Calculated properties

Task: estimate the DFT-HSE06 result for a selenium substitutional on oxygen in alpha-BeO.
Answer: 300 K emission peak width (FWHM) for capture of a CBM electron by the +1 charge state 0.89 eV

Q: What does PBEsol on rescaled r2SCAN geometries give for an additional Cl atom in a-Ta₅₀Si₂₀N₃₀ (not ZPE-corrected, lowest-energy site of one cell, surrounding Ta atoms at 2.46, 2.50, 2.51 and 2.57 Å) (remark: not checked against measurements; the glass itself settled at a site, which makes this unsure; a learned potential made the glass)?
A: The solution energy Es per dissolved atom at the energetically preferred site, from Cl₂ gas is -0.47 eV.

Task: estimate the r2SCAN ΔSCF on r2SCAN+rVV10 geometries result for a C atom (in C5H2F6O2; bonded to 3 F and C; one of 2 alike) of reacted hexafluoroacetylacetone (enol) (inserted into a surface Si-Si bond) on Si(100)-(2×1), with one OH and one H on each dimer, and every OH on the same side of the row (coverage 0.85 per nm²) (remark: not checked against measurements; the surface is metastable, as it has a lower form; other products may be lower).
Answer: initial-state part of the C 1s shift (relative to C bonded to 3 F and C in gaseous Hhfac, a mean over 2 such atoms) -0.81 eV

Q: What does RPBE//r2SCAN+rVV10 give for the removal of one surface atom as GaBr3(g) on GaN(101̄0) terminated by one OH per top Ga and one H per top N, after OH→Br substitution of 4.1 per nm² (surface unit cell of 0.99 nm²) (remark: not checked against measurements; an upper bound)?
A: The energy cost of removal at the easiest site found, with any ligands abstracted from the surface is 4.06 eV.

Task: estimate the DFT (LDA) result for a bilayer of α-In2Se3-type Ga2Te3 (fourfold side down) in AbBcA CbBaC stacking (stacking written from the bottom layer up, anion sites capitalized) (remark: not checked against measurements; rough, as the gap is nearly or fully closed; a layer's own planes slip at some shifts, so it may keep its form only by symmetry).
Answer: relative stacking energy, referenced to AbBcA BaAcB -8.53 meV per unit cell, vdW gap d_vdW (atomic plane to atomic plane) 3.048 Å, potential step ΔV (upper minus lower vacuum) -894.9 mV, interlayer shear frequency ωS in the rigid-layer model 15.0 cm^-1 and ω_LBM (rigid layers) 22.2 cm^-1

Task: estimate the HSE06 on r2SCAN+rVV10 geometries result for a single-layer NbOI₂ sheet with the NbOI₂-type lattice (at +2% strain along the halogen-bridged axis with the other axis held, in a form with no polar shift, on the polar form's lattice) (remark: not checked against measurements).
Answer: energy difference ΔE (this structure minus the polar one) 54.87 meV per 8-atom cell

Task: estimate the r2SCAN on r2SCAN+rVV10 geometries result for an F atom (bonded to W; one of 6 alike) of intact adsorbed WF6 on amorphous Si₃N₄ surface bearing 4.3 F nm⁻² and 4.3 NH nm⁻² (coverage = 0.86/nm2) (remark: one small patch, and a learned potential made the glass; the surface is metastable, as it has a lower form; at best metastable, as a reacted form is lower).
Answer: ground-state Bader charge of F -0.56 e and spread of the F 1s initial-state shifts across like atoms (highest minus lowest) 0.22 eV

Task: estimate the DFT-r2SCAN result for an O atom (bonded to 1 In, 1 Ga and 1 Zn; 2.92 Å from the defect) at an O vacancy (charge 0; the missing O was bonded to 4 In; nearest metals In at 1.8 Å, In at 2.1 Å, In at 2.4 Å, In at 2.6 Å and In at 3.8 Å) in amorphous In-Ga-Zn oxide (In:Ga:Zn = 3:1:1) (remark: not checked against measurements; a learned potential made the glass; with the core hole its sign may differ).
Answer: initial-state chemical shift of the O 1s binding energy from its mean in the defect-free film -0.02 eV and ΔEB(O 1s, initial state) with respect to the same site in the defect-free cell 0.24 eV